Compound & Space group & Case & Method & Computed band gap E$_{g}$ [eV] \\
\hline
Mg3Ag2Ga9 & C2/m & (100) surface, 12.0 Å film & N12 & 0.00 \\
Ga$_{3}$In$_{2}$AsSb$_{4}$ & Imm2, No. 44 & (010)-oriented surface, 8.8 Å film & r2SCAN+D4 & 0.51 \\
PbSr$_{2}$ & Pnma, No. 62 & - & HISS+SOC & 0.23 \\
YScRuAg & P4mm & (110) surface, 7.0 Å film & GGA-PBEsol & 0.00 \\
Ba2MgAu6Al & - & (11-20) film, about 10 Å thick (on the ordered crystal's own axes), with Cu for the outermost Au & r²SCAN & 0.00 \\
In$_{5}$NiY$_{3}$ & - & thin (10$\bar{1}$0)-oriented layer, about 13 Å thick (on the ordered crystal's own axes), with Tl for the outermost In & HISS & 0.00 \\
GaAl$_{3}$Ni$_{10}$Mn$_{2}$ & Amm2, No. 38 & - & GGA-PBEsol & 0.00 \\
W2Co3Pt4 & C2/m & - & PBEsol+DMFT & 0.00 \\